Compound, Space group, Functional, Heat of formation [eV/atom]
rhombohedral CdBeSSe, "R3m, #160", HSE, -0.76